{"formula": "Li3TcH7", "sg": "P1", "xc": "r²SCAN", "ΔHf [eV atom⁻¹]": -0.3}
{"formula": "Sc5HfC4", "sg": "C2/m", "xc": "r²SCAN", "ΔHf [eV atom⁻¹]": -0.7}
{"formula": "Au5Bi6", "sg": "C2/m", "xc": "r2SCAN+rVV10", "ΔHf [eV atom⁻¹]": 0.0}
{"formula": "Nb6CoGa2", "sg": "P-62m", "xc": "r²SCAN", "ΔHf [eV atom⁻¹]": -0.3}
{"formula": "Cu14 Ni1 Si1", "sg": "Amm2", "xc": "r²SCAN", "ΔHf [eV atom⁻¹]": 0.0}
{"formula": "Mn9 Nb2 Y1", "sg": "C2/m", "xc": "r²SCAN", "ΔHf [eV atom⁻¹]": 0.0}
{"formula": "Ba4 In3 Pd1", "sg": "Pmm2", "xc": "r²SCAN", "ΔHf [eV atom⁻¹]": -0.5}
{"formula": "Co3 Cu1 Ni12", "sg": "P4/mmm", "xc": "r²SCAN", "ΔHf [eV atom⁻¹]": 0.0}
{"formula": "L12 Pd₃Pt", "sg": "Pm3̄m", "xc": "r²SCAN", "ΔHf [eV atom⁻¹]": 0.0}
{"formula": "O7 P2 Sn1 Zn1", "sg": "P1̄", "xc": "r²SCAN", "ΔHf [eV atom⁻¹]": -2.1}
{"formula": "Ga1 Mg1 Pd14", "sg": "P4/mmm", "xc": "r²SCAN", "ΔHf [eV atom⁻¹]": -0.2}
{"formula": "Bi1 P2 Y3", "sg": "P3̄m1", "xc": "r2SCAN+rVV10", "ΔHf [eV atom⁻¹]": -1.6}